Calculated properties

interstitial O at the asymmetric 52.2° grain boundary (3 -4 0)/(2 -11 10) (Σ75) in CsCl-type NiAl, site ranked 100 of 141 from the most stable by a learned potential, 0.81 solute atoms per nm²; DFT-r2SCAN (remark: may depend on the cell's size); shortest O-Al distance: 1.77 Å; Voronoi volume of the O solute: 8.6 Å³
O at the asymmetric 31° grain boundary (-5 -3 4)/(-3 2 1) in θ-CuAl2, minimum-energy arrangement found, solute density 1.81 atoms nm⁻²; DFT-r2SCAN; shortest O-Al distance: 1.78 Å; mean Voronoi volume of the O solute atoms: 11.2 Å³
AlTi (P4/mmm, #123), interstitial O diffusion, highest TS for 2D diffusion in the (001) plane, O coordination: 4 Al + 2 Ti; DFT-r2SCAN (remark: run without spin, though r2SCAN would give the crystal moments); shortest O-Al distance: 1.89 Å; shortest O-Ti distance: 2.04 Å; distance of O from the nearest ideal Al site: 1.71 Å; length of O's hop: 1.99 Å
AlTi2C (P63/mmc, #194), O interstitial (O_i), energetically preferred site, O with 3 Al and 2 Ti neighbors; DFT-r2SCAN; shortest O-Al distance: 1.93 Å; shortest O-Ti distance: 2.17 Å; distance of O from the nearest ideal Al site: 1.76 Å
RhAl (Pm-3m), interstitial O, most stable site, O next to 2 Al; DFT-r2SCAN; shortest O-Al distance: 1.72 Å; distance of O from the nearest ideal Al site: 1.49 Å
AlTiN2 (I41/amd, #141), oxygen trapped by the nitrogen vacancy, O adjacent to 3 Al and 3 Ti; DFT-r2SCAN; shortest O-Al distance: 1.97 Å; shortest O-Ti distance: 2.16 Å; distance of O from the nearest ideal N site (a vacated one): 0.04 Å
Al3Nb (I4/mmm, #139), interstitial O diffusion, at the top of the highest barrier on the 3D diffusion pathway, 3 Al and 2 Nb neighboring O; DFT-r2SCAN; shortest O-Al distance: 1.73 Å; shortest O-Nb distance: 2.13 Å; distance of O from the nearest ideal Al site: 1.39 Å; length of O's hop: 1.51 Å
Al (Fm-3m, #225), substitutional-interstitial Mg-O pair (Mg on the Al site), cell with 108 lattice sites, defect–defect distance 3.34 Å, 2 bridging host atoms, O 4-fold coordinated to Al; DFT-r2SCAN; shortest O-Al distance: 1.87 Å
O (interstitial) at a grain boundary in RuAl (CsCl prototype, symmetric tilt, Σ5 (210)[001]), solute coverage 0.84 atoms/nm²; DFT-r2SCAN; shortest O-Al distance: 1.77 Å; shortest O-Ru distance: 2.20 Å; expansion normal to the boundary, relative to the clean one: 0.06 Å
Ni2Al3 (P-3m1), interstitial O, most stable site, O next to 4 Al, host Ni displaced off the lattice sites; DFT-r2SCAN; shortest O-Al distance: 1.83 Å; distance of O from the nearest ideal Ni site (a vacated one): 1.33 Å
AlMo3 (Pm-3n, #223), O interstitial (O_i), energetically preferred site, O with 1 Al and 3 Mo neighbors; DFT-r2SCAN; shortest O-Al distance: 1.72 Å; shortest O-Mo distance: 1.97 Å; distance of O from the nearest ideal Al site: 1.42 Å
Al3Ti (I4/mmm, #139), O interstitial (O_i), another low-energy site, O with 3 Al and 1 Ti neighbors, 1.61 Å from the nearest ideal Al lattice position; DFT-r2SCAN; shortest O-Al distance: 1.80 Å; shortest O-Ti distance: 1.99 Å
IrAl (Pm-3m), interstitial O, most stable site, O next to 2 Al and 2 Ir; DFT-r2SCAN (remark: the real crystal is probably full of vacancies, unlike this ideal one); shortest O-Al distance: 1.80 Å; shortest O-Ir distance: 2.02 Å; distance of O from the nearest ideal Ir site: 1.64 Å